Computed values

Within rVV10, a neutral Se vacancy in SnGe2SeTe2 in P3m1 (24-atom cell, from the pure elements) (remark: doubtful: it includes the strain energy of another functional's geometry) is found to have a defect formation enthalpy ΔHf of 2.14 eV.
The (110) surface of GeSi3 in Pmma (6.9 Å film, hydrogen-capped) was studied in r2SCAN meta-GGA, where its ionization potential (IP) equals 5.58 eV.
A nanosheet of CdI2-type FeBr2 (layer count 3) was studied in r2SCAN+rVV10, where its total magnetic moment per atom equals 1.33 μB per atom.
Au was studied in r2SCAN meta-GGA, where its DOS near EF (about ±0.4 eV) equals 0.309 states/eV per atom, its ħω_p (directional average) equals 8.976 eV and its directionally averaged resistivity–mean free path product equals 8.699 10⁻¹⁶ Ω m². When it is measured, the plasma energy is 9.01 eV (unscreened Drude value).
Within rSCAN, Rb2GeS3 in C2/m is found to have a computed largest energy gap near the Fermi level of 2.546 eV and a computed energy gap between occupied and unoccupied states of 2.546 eV.
Within rigid-ion Morse (force field), an α-PbO2-type GeO2(100) slab in Pbcn (8.8 Å thick) is found to have a surface energy per unit area of 2.82 J/m2.
Within WC, a MoPt2-type Ni2V(001) slab (18.8 Å thick) is found to have a DOS near EF (about ±0.2 eV) of 1.040 states/eV per atom.
A neutral Zn vacancy in Mg3ZnO4 in C2/m (32-atom cell) was studied in DFT (PBEsol), where its net spin magnetic moment per cell equals 1.963 μ_B and its largest on-site spin moment equals 0.149 μ_B.
Within HSE06@PBE, an Al3P2As(11-20) slab in P3m1 (3.9 Å thick) is found to have an ionization potential (IP) of 6.36 eV.
A neutral vacancy on the S sublattice in a sheet of WS2 (calculated in a cell of 36 atoms) was studied in HSE06 hybrid DFT, where its electron affinity χ equals 4.17 eV.
NaGeSiN3 in Cm was studied in DFT (PBE), where its θD^el equals 716.5 K.
Within r2SCAN meta-GGA, Se on the N site in HfTi2CN2 in I4/mmm (1 out of 10) is found to have a DOS near EF (about ±0.4 eV) of 0.296 states/eV per atom.